Simulation summary

* cubic barium titanate in Pm-3m, no. 221, under an applied pressure of 4 GPa: DFT-PBE lowest optical phonon at the zone centre (negative if imaginary) -228.1 cm⁻¹
* tetragonal AgGa2 in P4/mmm, no. 123: DFT (LDA) density of states within about 0.2 eV of the Fermi level 0.294 states/eV per atom, mean Fermi velocity 10.53 10⁵ m/s
* bcc ruthenium, under an applied pressure of 4 GPa: EAM (force field) enthalpy relative to the hcp structure 212.1 meV/atom
* orthorhombic CoF4Na in Cmmm, no. 65, -1.5% (001) biaxial strain, out-of-plane dimension fixed: DFT-PBEsol mean distance to the nearest neighbour 1.947 Å, shortest distance from F to its first shell of neighbours 1.820 Å, longest distance from F to its first shell of neighbours 2.003 Å